First-principles data

Crystal, Symmetry, System, Functional, Remark, Result
Se, C2/m, -, LDA, doubtful, DOS near EF (about ±0.2 eV) 0.173 states/eV per atom
Sc2BN3, I4/mmm, -, GGA-PBE, -, DOS near EF (about ±0.2 eV) 0.045 states/eV per atom; GH 78.63 GPa; Hill Young's modulus EH 193.2 GPa; stiffness matrix element C11 199.0 GPa; stiffness matrix element C12 15.56 GPa; stiffness matrix element C13 75.50 GPa
InLiO, P4/mmm, +1.6% biaxial strain in the (110) plane, GGA-PBE, -, DOS near EF (about ±0.2 eV) 0.144 states/eV per atom
Pd2Pb3 intermetallic, P-3m1, -, LAK, -, DOS near EF (about ±0.2 eV) 0.422 states/eV per atom
TaNbN2, P4/mmm, -, TPSS, doubtful, DOS near EF (about ±0.2 eV) 0.443 states/eV per atom; average electron speed at the Fermi level 8.095 10⁵ m/s
LaNiAl2 intermetallic, Cmmm, "(001) biaxial strain, ε = +1.5%", vdW-DF-cx, -, DOS near EF (about ±0.2 eV) 0.811 states/eV per atom
tantalum silicide (TaSi), Fm-3m, -, WC, -, DOS near EF (about ±0.2 eV) 0.577 states/eV per atom; average electron speed at the Fermi level 6.577 10⁵ m/s
TaAlN, P4/nmm, -, optB88-vdW, -, DOS near EF (about ±0.2 eV) 0.384 states/eV per atom
SbB3N4, P-6m2, -, LDA, -, DOS near EF (about ±0.2 eV) 0.267 states/eV per atom
AuAlTeSe, P4/nmm, "-1.5% biaxial strain in the (001) plane, other dimensions held", rev-vdW-DF2, -, DOS near EF (about ±0.2 eV) 0.234 states/eV per atom; strain energy per atom 6.735 meV atom⁻¹; mean in-plane stress (negative in compression) -3.150 GPa
titanium niobium nitride (TiNbN2), I41/amd, -, r²SCAN, -, DOS near EF (about ±0.2 eV) 0.442 states/eV per atom
BaHgPb intermetallic, C2/m, "(001) biaxial strain, ε = +1.5%", GGA-PBE, -, DOS near EF (about ±0.2 eV) 0.287 states/eV per atom; strain energy per atom 2.779 meV atom⁻¹; mean in-plane stress (negative in compression) 0.822 GPa